Computed values

[HSE] α-quartz GeO2, ruthenium on the germanium site (RuGe): classical energy barrier to non-radiative electron capture by the defect in charge state +1 = 0.88 eV, PL band maximum ħω_max for radiative capture of a CBM electron in charge state +1 = 1.87 eV
[DD-RSH-CAM] Si2CN4 (Aea2), B on Si's site (remark: a lower state may be missing; this method missed its lab check on levels): classical energy barrier to non-radiative electron capture by the defect in charge state 0 = 2.83 eV